| compound | symmetry | system | theory | E_surf [J m-2] |
|---|---|---|---|---|
| (001) FeAl surface | #74 | 8.2 Å film | r²SCAN | 1.7 |